| formula | space group | theory | result |
|---|---|---|---|
| Al7Au3La | R-3c, #167 | r2SCAN meta-GGA | average Bader volume of La 21.0 Å^3; average Bader volume of Au 35.2 Å^3; average Bader volume of Al 11.0 Å^3 |
| PuCe3Ca4N8 | R-3m, #166 | r2SCAN meta-GGA | mean atomic volume 15.6 Å^3/atom |